Simulation summary

1. bare Si(100), with buckled dimers (p(2×2)) versus amorphous Al2O3 with 7.2 OH per nm², initial uptake of SiH3Cl with no inhibitor, precursor at 10 Pa: transition-state theory on optB88-vdW//r2SCAN+rVV10 (no better than guessing on published processes) (remark: r2SCAN+rVV10 missed its lab check on sticking probabilities; first steps on ideal surfaces, not a film's selectivity; one patch of a glass that a learned potential made; the slab has a lower form; this approach missed its lab check on selectivity; uptake on Al2O3 may be too high) log10 of the ratio of the uptake rate on bare Si to that on Al2O3 at 400 °C 1.3, log10 of the ratio of the uptake rate on bare Si to that on Al2O3 at 500 °C 1.2, log10 of the ratio of the uptake rate on bare Si to that on Al2O3 at 600 °C 0.4